Simulation summary

formula & space group & system & functional & remark & result & measured \\
\hline
V$_2$O$_5$ & Pbam, #55 & +4.5% shear strain between [010] and [001] & HSE & - & computed E$_{gap}$ 2.5 eV & V2O5 (Pmmn): band gap 2.17 eV (n-type, bulk oxide) \\
Ge$_2$PbCl$_7$F & Cm, #8 & - & r2SCAN+rVV10 & - & V/N 28 Å³/atom & - \\
Ni3Cu3Ga2 & Pmmm & - & PET-OMat-S (machine-learned potential) & - & V/N 12 Å³/atom & - \\
ZrSnO$_4$ & P$\bar{4}$2$_1$m, #113 & - & MACE-MPA-0+D3(BJ) (machine-learned potential) & - & ΔE relative to the I41md configuration -9.755 meV atom⁻¹ & - \\
MgScSi$_6$ & P4/mmm, #123 & - & HSE & - & computed E$_{gap}$ 0.0 eV & - \\
V3WGe8 & Immm & - & GGA-PBEsol & - & density of states within about 0.4 eV of the Fermi energy 0.412 states/eV per atom & - \\
CoRu2Sb & Fm-3m & +2% biaxial strain in the (111) plane & SevenNet-l3i5 (machine-learned potential) & - & V/N 15 Å³/atom & - \\
Cd$_3$BeS$_3$Se & P4/mmm, #123 & - & PET-MAD-S 1.6 (machine-learned potential) & without LO-TO splitting & ω$_{max}$(Γ) 304 cm⁻¹ & - \\
V$_6$IrCo & I4/mmm, #139 & - & PET-OMat-S (machine-learned potential) & - & formation energy per atom -0.2 eV atom⁻¹ & - \\
Xe & P6$_3$/mmc, #194 & - & r2SCAN+D3(BJ) & - & E − E$_{fcc}$ -0.01 meV atom⁻¹ & - \\
MgSiO$_3$ & P2$_1$/c, #14 & +1% biaxial strain in the (100) plane & r2SCAN+D3(BJ) & - & hole effective mass (harmonic mean over directions) 5.684 m_0; E$_{strain}$ 1.283 meV atom⁻¹; average in-plane stress (σ$_{xx}$ + σ$_{yy}$)/2 (tensile > 0) 1.935 GPa & - \\
Cm$_3$CdO$_4$ & R$\bar{3}$m, #166 & - & HSE & doubtful & computed E$_{gap}$ 0.0 eV & - \\